V₅Li₃O₁₀ (No. 1) / r²SCAN+U / formation energy per atom: -2.44 eV atom⁻¹
Sb₃Te₂ (No. 164) / DFT-r2SCAN / formation energy per atom: -0.08 eV atom⁻¹
ErBa₂O₃Br (No. 129), non-spin-polarized / DFT-r2SCAN / formation energy per atom: -3.21 eV atom⁻¹
1T-TaTe₂ (No. 164) / r²SCAN+rVV10 / formation energy per atom: -0.39 eV atom⁻¹